Computed values

Q: What does HSE06 give for TiNbP2 in P-3m1, #164 (fixed TiWP2 cell)?
A: The calculated band gap is 0.00 eV.

Q: What does r2SCAN give for Cd2PAt in I-42d, #122?
A: The calculated band gap is 1.14 eV.